1. orthorhombic CaLa₂Co (space group Pnma, no. 62): r2SCAN incompressibility 24 GPa
2. tetragonal nickel monoboride (space group I4₁/amd, no. 141): r2SCAN incompressibility 277 GPa
3. Ag3Ru2Sb(SO4)6 (space group P1): r2SCAN+U incompressibility 43 GPa
4. monoclinic BiSnI₅ (space group C2/m, no. 12): r2SCAN+rVV10 incompressibility 12 GPa
5. tetragonal ThGeO (space group I4₁/amd, no. 141): r2SCAN incompressibility 127 GPa
6. cubic FeNi₆Si (space group Fm-3m, no. 225): r2SCAN incompressibility 223 GPa
7. orthorhombic Ca₃Ag₃Mg₄F₁₇ (space group Pmc2₁, no. 26): r2SCAN+rVV10 incompressibility 72 GPa
8. rhombohedral MgSi₄C₄O (space group R3m, no. 160): r2SCAN+rVV10 incompressibility 207 GPa
9. Li2MgSnSe4 (space group P2/m): r2SCAN+rVV10 incompressibility 46 GPa
10. rhombohedral RbNiVO₄ (space group R-3, no. 148): r2SCAN+U incompressibility 60 GPa
11. triclinic Ni₇Al₂O₁₀ (space group P-1, no. 2): r2SCAN+U incompressibility 192 GPa
12. monoclinic K₂ZnZrSeS₃ (space group Cm, no. 8): r2SCAN incompressibility 42 GPa
13. tetragonal Nb₃Ge₂ (space group P4/mbm, no. 127): r2SCAN incompressibility 187 GPa
14. Pb2O3 (space group R3c): r2SCAN+rVV10 incompressibility 103 GPa
15. tetragonal SnGe₁₅Si₈ (space group P-42m, no. 111): r2SCAN incompressibility 78 GPa
16. hexagonal Sc₄As₃Se (space group P-6m2, no. 187): PBEsol incompressibility 91 GPa